Calculated properties

* MoO₂(C₂H₅)Cl* → MoO₂(C₂H₄)Cl* + H* on Mo(110): r²SCAN+rVV10//rev-vdW-DF2 (remark: the same calculation in rev-vdW-DF2 missed its lab check) Ea from the adsorbed reactant 0.71 eV
* Si₄₀C₄₄H₆₀ model of a-SiC:H at 42 at% H, reaction Si-C + H2O → Si-OH + H-C of one molecule with one Si-C bond, at one 1.88 Å bond picked as typical, with the attacked Si bonded to 4 C, and the leaving C to 2 H and 2 Si at angles of 107°, 108° and 111° to the bond: r²SCAN+rVV10 (remark: the glass is a bond-switching model) ZPE correction to the energy of the reactant complex (relative to the isolated molecule and pristine glass) 0.05 eV, ZPE(TS) − ZPE(free gas) − ZPE(empty glass) -0.04 eV, ΔE_ZPE for the reaction (starting from the free gas and the empty glass) 0.15 eV
* a-In–Ga–Zn–O with cation ratio In:Ga:Zn = 4:1:1, O atom (bonded to 2 In and 1 Ga; 1.96 Å from the defect) at interstitial H (charge -1; as a hydroxyl; nearest metals Zn at 2.5 Å, In at 2.8 Å, In at 2.8 Å, Ga at 3.0 Å and Ga at 3.1 Å): r²SCAN (remark: not checked against measurements; a learned potential made the glass; it may ionize in a larger cell; metals trap two of the electrons, and in HSE06 such forms are almost never as stable as charge +1; without the cell's charged background, about 0.2 eV higher per unit of positive charge; with the core hole its sign may differ) initial-state O 1s core-level shift (CLS) from the mean O binding energy in the defect-free film -0.31 eV, initial-state O 1s core-level binding energy shift relative to the same atom in the defect-free structure 0.13 eV
* Rh + NH₂ dissociation channel of the isolated Rh(NH₂) molecule: PBE0-D3(BJ)//ωB97X-D3(BJ) (remark: not checked against measurements; a ground state's spin is unsure; an atom's spin-orbit lowering may be too small) ΔE_diss(0 K) 2.50 eV
* a-InGaZnO₄ at a low density of 4.75 g/cm³, Zn atom (bonded to 4 O at 1.97 to 2.08 Å), defect-free, quenched sample 3: r²SCAN (remark: such values missed their lab check; a learned potential made the glass) ⁶⁷Zn C_Q 11.4 MHz, quadrupolar asymmetry parameter ηQ 0.29
* W(110) (clean surface), ordered monolayer of the phosphonic acid C6H7O3P (R-PO(OH)2 → RPO3* + H2, R = phenyl), 4.04 molecules per nm², 2 per cell: rev-vdW-DF2 (remark: this kind of calculation missed its lab check; such changes were mostly too negative) work function difference (coated minus uncoated) -1.82 eV
* gas-phase reaction Ir(cod)Cp → IrCp + cod, cod: 1,5-cyclooctadiene: a collision-limit estimate on ωB97M-V//PBE0-D3(BJ) with Lindemann falloff (remark: not checked against measurements; the products need a change of spin) log10 of the upper limit to the rate constant in s⁻¹ at 300 °C in 100 Pa of N₂ -23.4
* SiMe3(NEt2) adsorbed on amorphous SiO2 with 4.1 OH per nm², coverage 0.69 per nm², intact: r²SCAN+rVV10 (remark: one small patch, and a learned potential made the glass; the surface is metastable, as it has a lower form; at best metastable, as a reacted form is lower in r2SCAN+rVV10) shortest O-H···N hydrogen bond length, from surface H to acceptor N 1.58 angstrom, largest change in silicon-nitrogen bond length on adsorption 0.064 angstrom, largest change in carbon-nitrogen bond length on adsorption 0.027 angstrom, largest change in silicon-carbon bond length on adsorption -0.010 angstrom